First-principles data

When Rb2CeScS4 (P2/m) is calculated with r2SCAN+rVV10, the formation energy is -2.04 eV/atom.
When PdCu4Au (P21/m) is calculated with DFT-r2SCAN, the formation energy is -0.06 eV/atom.
When SrCaAgTe3 (Cmcm) is calculated with r2SCAN+rVV10, the formation energy is -1.24 eV/atom.
We ran DFT-r2SCAN on PbZr(BO3)2 (R-3c) and found that its formation energy is -2.70 eV/atom.
When orthorhombic Nb6Mo5Co (#71) is calculated with DFT-r2SCAN, the formation energy is -0.10 eV/atom.
When tetragonal V7Pt (#139) is calculated with DFT-r2SCAN, the formation energy is -0.27 eV/atom.
When rhombohedral Ag5Zn (#167) is calculated with DFT-r2SCAN, the formation energy is -0.01 eV/atom.
We ran DFT-r2SCAN on tetragonal WMoCr (#107) and found that its formation energy is 0.15 eV/atom.
When triclinic C4H10CaN8O6 (#2) is calculated with r2SCAN+rVV10, the formation energy is -0.62 eV/atom.
When Tl4MnPu3O12 (Im-3m) is calculated with r2SCAN+U, the formation energy is -2.02 eV/atom.
We ran DFT-r2SCAN on orthorhombic Ca4AlSi3 (#25) and found that its formation energy is -0.54 eV/atom.
We ran r2SCAN+rVV10 on orthorhombic TbSeBr (#59) and found that its formation energy is -2.17 eV/atom.
When monoclinic CuSc5S4 (#12) is calculated with DFT-r2SCAN, the formation energy is -1.72 eV/atom.
We ran DFT-r2SCAN on TiIrPdZn (I-4m2) and found that its formation energy is -0.71 eV/atom.
We ran DFT-r2SCAN on tetragonal CrFeAl (#107) and found that its formation energy is -0.01 eV/atom.
When triclinic C40H24N6O8Zn2 (#2) is calculated with r2SCAN+rVV10, the formation energy is -0.20 eV/atom.
We ran r2SCAN+rVV10 on monoclinic Cs2TaNiSe4 (#15) and found that its formation energy is -1.11 eV/atom.
When monoclinic C2H4NaO6P (#13) is calculated with r2SCAN+rVV10, the formation energy is -1.40 eV/atom.
When SrRh2GaSi (P4/nmm) is calculated with DFT-r2SCAN, the formation energy is -0.86 eV/atom.
When Nb2ZnAl3 (P63/mmc) is calculated with DFT-r2SCAN, the formation energy is -0.40 eV/atom.
We ran DFT-r2SCAN on hexagonal TaMoSi (#189) and found that its formation energy is -0.57 eV/atom.
We ran DFT-r2SCAN on cubic Rh2Zr2O7 (#227) and found that its formation energy is -2.37 eV/atom.
We ran r2SCAN+rVV10 on FeTaSe4 (P2/m) and found that its formation energy is -0.59 eV/atom.
We ran DFT-r2SCAN on CaMg4Ag5 (P4/mmm) and found that its formation energy is -0.21 eV/atom.